Calculated properties

With rev-vdW-DF2, we obtain for monoclinic ordered In0.75Ga0.25SbSeTe2 (space group Pm, no. 6) an enthalpy of formation of -0.22 eV per atom.
With PET-OMat-S (machine-learned potential), we obtain for orthorhombic Co1 Ni3 Pt1 Ru2 (space group Imm2, no. 44) an enthalpy of formation of 0.09 eV per atom.
Calculations on monoclinic Se1 Sr6 Te5 (space group C2/m, no. 12) with PBEsol yield an enthalpy of formation of -1.78 eV per atom.
With PET-MAD-S 1.6 (machine-learned potential), we obtain for tetragonal Nb2 Pd1 (space group I4/mcm, no. 140) an enthalpy of formation of -0.11 eV per atom.
Calculations on tetragonal Ca1 Cu4 Mg2 (space group I4/mcm, no. 140) with HSE06 (remark: doubtful: it includes the strain energy of another functional's geometry) yield an enthalpy of formation of -0.09 eV per atom.
Calculations on triclinic Bi3 Sb1 Se8 (space group P1, no. 1) with r2SCAN+D3(BJ) yield an enthalpy of formation of -0.30 eV per atom.
With rev-vdW-DF2, we obtain for monoclinic Al2 Ga4 S3 Te3 (space group Cm, no. 8) an enthalpy of formation of -0.56 eV per atom.
With HSE06, we obtain for Hf7ZrSi2C4 (space group Cm) an enthalpy of formation of -0.90 eV per atom.
With PBEsol, we obtain for monoclinic ordered Pb4SnSe3Te0.5S1.5 (space group Pm, no. 6) an enthalpy of formation of -0.50 eV per atom.
Calculations on rhombohedral ordered Sn0.5Ge0.5Se0.5Te0.5 (space group R3m, no. 160) with LDA (remark: doubtful: it includes the strain energy of another functional's geometry) yield an enthalpy of formation of -0.25 eV per atom.
With SevenNet-l3i5 (machine-learned potential), we obtain for Sn4GeSe10 (space group C2/m) (remark: doubtful: it includes the strain energy of another functional's geometry) an enthalpy of formation of -0.28 eV per atom.
Calculations on Ag7CuAu (space group Cm) with HSE06 yield an enthalpy of formation of 0.00 eV per atom.